Computed values

Calculations on BeMg4Se3Te2 (Imm2, #44) with r²SCAN yield a heat of formation of -1.13 eV per atom. Calculations on MoNi3 (P6_3/mmc, #194) with HSE06 yield a heat of formation of 0.16 eV per atom. With r2SCAN-L, we obtain for ScPd6Pb2 (P-62m, #189) a heat of formation of -0.42 eV per atom. With PBE+U, we obtain for In2NiFeF7 (Imm2) a heat of formation of -2.31 eV per atom. Calculations on HfZrSnSe6 (P3m1, #156) with LAK (remark: doubtful: it includes the strain energy of another functional's geometry) yield a heat of formation of -0.70 eV per atom. With r²SCAN, we obtain for BAl4As4Sb (I-4m2, #119) a heat of formation of -0.27 eV per atom. With PBEsol, we obtain for Hf3TaCu4 (P4/mmm, #123) a heat of formation of -0.02 eV per atom. With HSE06, we obtain for MgCo4Zn3 (P4/mmm) a heat of formation of -0.11 eV per atom. With SevenNet-0 (machine-learned potential), we obtain for CO2 (Fm-3m) (remark: doubtful: it includes the strain energy of another functional's geometry) a heat of formation of 1.95 eV per atom. With PET-OMat-S (machine-learned potential), we obtain for Al2Ge2Te7 (C2/m, #12) a heat of formation of -0.06 eV per atom. With PBEsol, we obtain for Li6Bi2SC4O16 (Fd-3) a heat of formation of -1.61 eV per atom. With r²SCAN, we obtain for Rb3SbO4 (Imm2, #44) a heat of formation of -1.68 eV per atom.